Simulation summary

- V$_{10}$Si$_6$C (#162): DFT-r2SCAN density of electronic states g(E) within roughly 0.4 eV on either side of the Fermi level 0.657 states/eV per atom
- Mg$_3$Rh$_3$In (#166), Co$_{Rh}$, dopant: Co, 16.7%: WC density of electronic states g(E) within roughly 0.4 eV on either side of the Fermi level 0.489 states/eV per atom
- ScPd5S (P4/mmm), neutral S vacancy, 28-atom cell: rev-vdW-DF2 density of electronic states g(E) within roughly 0.4 eV on either side of the Fermi level 0.394 states/eV per atom
- WPt$_6$In (#123), Cd$_{In}$, 1 of 4 replaced: r2SCAN+SOC density of electronic states g(E) within roughly 0.4 eV on either side of the Fermi level 0.554 states/eV per atom
- Ta$_5$Te$_2$, 2D slab: DFT-PBEsol density of electronic states g(E) within roughly 0.4 eV on either side of the Fermi level 0.711 states/eV per atom
- La$_2$InGe$_2$ (#127), Pb$_{In}$, 1 of 6 replaced: DFT-PBEsol density of electronic states g(E) within roughly 0.4 eV on either side of the Fermi level 0.468 states/eV per atom
- Ag5In4 (P-1): DFT-PBEsol density of electronic states g(E) within roughly 0.4 eV on either side of the Fermi level 0.326 states/eV per atom
- NbMoAg2Al4 (Pmm2): r2SCAN+SOC density of electronic states g(E) within roughly 0.4 eV on either side of the Fermi level 0.634 states/eV per atom